Computed values

Within r²SCAN+rVV10, the (331) surface of half-Heusler ScPtSb (space group F-43m) (remark: may be polar) is found to have a surface formation energy of 1.71 J/m2.

Within r²SCAN+rVV10, trigonal CaMgAl$_2$Te$_2$S$_3$ (space group P3m1, #156) is found to have a shear modulus of 20 GPa and an elastic modulus (E) of 50 GPa.

trigonal La$_2$Te$_3$O$_{12}$ (space group P-3m1, #164) was studied in DFT-r2SCAN, where its net magnetization equals 0.00 μ_B/atom.

monoclinic Tl$_2$Ge$_2$O$_5$ (space group C2, #5) (carriers: electrons) was studied in HSE06 with spin-orbit coupling where it matters, over all directions, where its m$_e$* equals 1.09 m_e.

Within DFT-r2SCAN, cubic PdSiTe (space group P2$_1$3, #198) is found to have a formation enthalpy of -0.25 eV per atom.

rhombohedral ordered Sr$_{0.5}$Ca$_{1.5}$PI (space group R-3m, #166) was studied in DFT-HSE06, where its theoretical direct band gap equals 2.39 eV.

Within DFT-HSE06, tetragonal copper metavanadate (CuV$_2$O$_6$) (space group I-42d, #122) is found to have a net magnetization of 0.00 μ_B/atom.

Y4PoTe5 (space group F222) (start: r²SCAN) was studied in G0W0@r²SCAN, where its lowest direct r2SCAN+G0W0 bandgap equals 1.52 eV and its smallest vertical gap minus band gap by single-shot GW on r2SCAN orbitals equals 0.00 eV.

triclinic plutonyl sulfate (PuO$_2$(SO$_4$)) (space group P-1, #2) was studied in r²SCAN+rVV10 (remark: the magnetic order is undecided), where its largest local moment equals 1.62 μB, its net magnetization equals 0.21 T and its magnetic energy difference ΔE = E$_{other}$ − E$_{FM}$ (lowest-energy other order) equals 0.0 meV per magnetic atom.

orthorhombic sodium bismuthate(V) (NaBiO$_3$) (space group Pnma, #62) was studied in DFT-r2SCAN, where its shear modulus equals 69 GPa and its elastic modulus (E) equals 169 GPa.

trigonal CaAu(BF$_4$)F$_6$ (space group P3, #143) was studied in r²SCAN+rVV10, where its crystallographic density D$_x$ equals 3.69 g/cc, its signed distance to the hull of all other phases (positive above) equals 40 meV atom⁻¹ and its cohesive energy (E$_{coh}$) equals 4.04 eV per atom.

Within DFT-r2SCAN, rhombohedral Bi$_2$Se$_2$S (space group R-3m, #166) is found to have a shear modulus of 15 GPa and an elastic modulus (E) of 37 GPa.

orthorhombic CsSc$_{12}$Hf$_8$B$_4$S$_{18}$ (space group Pmm2, #25) was studied in r²SCAN+rVV10, where its crystallographic density D$_x$ equals 5.70 g/cc, its signed distance to the hull of all other phases (positive above) equals 39 meV atom⁻¹, its cohesive energy (E$_{coh}$) equals 6.15 eV per atom and its Fermi-level density of states equals 0.40 per eV per atom.

Within DFT-r2SCAN, trigonal Ga$_5$As$_3$Te$_3$ (space group P31m, #157) is found to have a bulk modulus B of 47 GPa.

cubic tricobalt tetroxide was studied in r²SCAN+U, where its net magnetization equals 0.00 μ_B/atom.

Within r²SCAN+rVV10, Rb2CuTaTe4 (space group Fddd) is found to have an atomic volume of 36.1 Å3/atom.

Within DFT-r2SCAN, hexagonal MnPtGa (space group P63/mmc) is found to have a crystallographic density D$_x$ of 11.73 g/cc, a signed distance to the hull of all other phases (positive above) of -39 meV atom⁻¹, a cohesive energy (E$_{coh}$) of 4.56 eV per atom and a Fermi-level density of states of 0.30 per eV per atom.

monoclinic RuNbO$_4$ (space group P2$_1$/c, #14) was studied in r²SCANh, where its formation enthalpy equals -2.11 eV per atom.

orthorhombic MoGaSi (space group Fdd2, #43) was studied in DFT-r2SCAN, where its crystallographic density D$_x$ equals 7.52 g/cc, its signed distance to the hull of all other phases (positive above) equals 74 meV atom⁻¹, its cohesive energy (E$_{coh}$) equals 4.64 eV per atom and its Fermi-level density of states equals 0.51 per eV per atom.

hexagonal LiNiGe (space group P6$_3$/mmc, #194) was studied in DFT-r2SCAN, where its formation enthalpy equals -0.34 eV per atom.

Within DFT-r2SCAN, rhombohedral neodymium(III) oxide (Nd$_2$O$_3$) (space group R-3, #148) is found to have a shear modulus of 51 GPa and an elastic modulus (E) of 135 GPa.

triclinic MgAl$_8$V$_3$O$_{16}$ (space group P1, #1) was studied in r²SCAN+U, where its bulk modulus B equals 209 GPa.

triclinic MgMoO$_3$ (space group P-1, #2) was studied in r²SCAN+U, where its atomic volume equals 10.9 Å3/atom.

Within r²SCAN+U, monoclinic KLi$_8$CuCo$_5$Si$_5$O$_{20}$ (space group Pc, #7) is found to have a net magnetization of 0.00 μ_B/atom.

Within DFT-r2SCAN, Ge3B7As3N7 (space group P3) is found to have a net magnetization of 0.00 μ_B/atom.

Within DFT-HSE06, hexagonal LaTeF (space group P6$_3$/mmc, #194) is found to have a theoretical direct band gap of 1.62 eV.

Within r²SCAN+rVV10, CaCdGe2N4 (space group I-4) is found to have a crystallographic density D$_x$ of 5.62 g/cc, a signed distance to the hull of all other phases (positive above) of 16 meV atom⁻¹ and a cohesive energy (E$_{coh}$) of 4.36 eV per atom.

orthorhombic K$_2$TiS$_3$ (space group Cmcm, #63) was studied in r²SCAN+rVV10, where its net magnetization equals 0.00 μ_B/atom.

Within r²SCAN+rVV10, monoclinic ordered Ac$_2$Te$_{0.5}$Se$_{0.5}$S$_2$ (space group P2/m, #10) is found to have a theoretical band gap of 2.67 eV.

A (11-21) slab of hexagonal ZrSn$_2$ (space group P6$_2$22, #180) was studied in DFT-r2SCAN, where its surface formation energy equals 1.11 J/m2.

Within DFT-r2SCAN, orthorhombic Ba$_2$Sr$_2$Ca$_2$H$_7$Cl$_4$F (space group Pmm2, #25) is found to have a signed distance to the hull of all other phases (positive above) of 39 meV atom⁻¹.

A (001) slab of MnP-type rhodium monoarsenide was studied in DFT-r2SCAN, where its workfunction equals 4.78 eV.